* C3S2Cl3F (#2): r²SCAN+D4 net magnetic moment 0.00 μB/atom
* Bi2OS2 (#129): r²SCAN+D4 formation energy -0.78 eV/atom